{"compound": "amorphous oxide of Ga and Zn in the atomic ratio 1:1", "system": "O atom (bonded to 1 Ga and 2 Zn; 2.90 Å from the defect) at an O vacancy holding one H (charge -1; as H on metal; the missing O was bonded to 2 Ga and 1 Zn; nearest metals Ga at 1.2 Å, Ga at 1.7 Å, Zn at 2.7 Å, Ga at 3.5 Å and Zn at 3.6 Å)", "method": "r2SCAN", "remark": "such values missed their lab check; a learned potential made the glass; metals trap two of the electrons", "¹⁷O quadrupolar coupling constant C_Q [MHz]": 4.71, "asymmetry parameter of the nuclear quadrupole interaction": 0.38}
{"compound": "amorphous Ga-Zn oxide (Ga:Zn = 2:1)", "system": "Ga atom (neighbours O at 1.87, 1.88, 1.99 and 2.00 Å; H at 1.63 Å; nearest metal Ga at 2.89 Å; 1.63 Å from the defect) at an O vacancy holding one H (charge -1; as H on metal; the missing O was bonded to 2 Ga and 1 Zn; nearest metals Zn at 1.8 Å, Ga at 1.8 Å, Ga at 2.4 Å, Ga at 3.0 Å and Ga at 3.2 Å)", "method": "HSE06 on r2SCAN geometries", "remark": "such values missed their lab check; a learned potential made the glass; it may ionize in a larger cell; metals trap two of the electrons", "⁷¹Ga quadrupole coupling constant (C_Q) [MHz]": -7.8, "asymmetry parameter of the nuclear quadrupole interaction": 0.39}
{"compound": "(111) BaF₂ surface", "system": "reaction Ba* + F* + SiH4(g) → BaH* + SiH3F(g) at a top Ba atom (originally bonded to 7 F), 1.48 nm² supercell", "method": "ωB97M-V//r2SCAN+rVV10", "remark": "not checked against measurements", "ligand uptake energy (negative = exothermic) [eV]": 1.28}
{"compound": "initially clean buckled-dimer Si(100)-p(2×2) with 13.5 F atoms added per nm²", "system": "one impact of a neutral 50 eV Ar atom, incident at 55° from the normal, on a line that passes 1.98 Å from F 1.0 Å above the top and 0.81 Å from F 0.9 Å above the top, slab at 0 K, at the moment of the greatest force on the projectile", "method": "r2SCAN", "remark": "not checked against measurements; one trajectory, not a mean", "PE vs. resting slab + distant projectile [eV]": 13.38}